(110) surface of molybdenum, initially bare, with 1.2 fluorine atoms added per square nanometer, recoil ejection of F from the surface, outermost F atom with 3 F-Mo bonds to the surface, 5.442 eV recoil along the outward surface normal, 0.84 nm² cell, 0 K, single trajectory
functional: r2SCAN molecular dynamics
remark: the fragment may still share charge with the slab where its flight was stopped
force pulling the F back (at 7.44 fs): 2.42 eV/Å
force pulling the F back (at 15.84 fs): 2.32 eV/Å
force pulling the F back (at 24.03 fs): 1.79 eV/Å
force pulling the F back (at 35.73 fs): 1.10 eV/Å
force pulling the F back (at 49.63 fs): 0.40 eV/Å
force pulling the F back (at 62.33 fs): 0.25 eV/Å